Simulation summary

Q: What does EAM (force field) give for tetragonal FePd₂Cu intermetallic in P4/mmm, #123 (-0.75% [001] uniaxial strain)?
A: The atomic volume is 13.4 Å3/atom.

Task: estimate the PET-OMat-S (machine-learned potential) result for trigonal Ga₂Al₄N₅P in P3m1, #156 (+2.25% biaxial strain parallel to (112̄0)).
Answer: atomic volume 12.7 Å3/atom

Task: estimate the r2SCAN meta-GGA result for tetragonal PoGa₂S₄ in I4/m, #87.
Answer: E_form -0.63 eV per atom

Task: estimate the r2SCAN meta-GGA result for ceria (CeO2) in Fm-3m (+2.4% uniaxial strain along [110]).
Answer: strain-induced change in total energy 3.646 meV/atom and uniaxial stress σ (positive in tension) 3.868 GPa